DFT results

Formula  Symmetry  Functional  Remark  Result
NbHf3O8  Cmmm, orthorhombic  MACE-MPA-0 (machine-learned potential)  -  GH 105.5 GPa; modulus of elasticity (Hill average) 279.6 GPa; Poisson's ratio (Voigt–Reuss–Hill average) 0.325; vL (polycrystal) 6.481 km/s; aggregate shear-wave velocity VS 3.302 km/s; θD^el 498.2 K
Mg2CaAs2  P-3m1, trigonal  r2SCAN  -  C33 95.97 GPa; C44 43.44 GPa; Poisson's ratio (Voigt–Reuss–Hill average) 0.202; vL (polycrystal) 5.678 km/s; aggregate shear-wave velocity VS 3.469 km/s; θD^el 399.4 K
Be  P42/mnm, tetragonal  PBE  doubtful: it includes the strain energy of another functional's geometry  E − E_hcp 52.75 meV per atom
ordered In0.75Al0.25N  P3m1, trigonal  r2SCAN  -  aggregate shear-wave velocity VS 3.220 km/s; θD^el 442.4 K